Computed values

| crystal | system | method | Ge-F distance at the transition state (a bond that the reaction forms) [Å] | Ge-H distance at the transition state (a bond that the reaction forms) [Å] | fluorine–hydrogen separation in the transition state for the bond that breaks [Å] | TS bond distance of the Ge–Ge bond cleaved in the reaction [Å] | lower limit of the transition-state imaginary vibrational frequency [cm-1] |
|---|---|---|---|---|---|---|---|
| (2×1)-reconstructed Ge(100) surface with each dimer atom capped by a single F | etch step (*Ge)2(*GeF)GeF + HF(g) → (*Ge)(*GeF)GeF2 + *GeH (HF breaking the Ge-Ge back bond), in-plane cell area of 1.28 nm² | r2SCAN+rVV10 | 1.94 | 1.89 | 1.12 | 3.10 | 543 |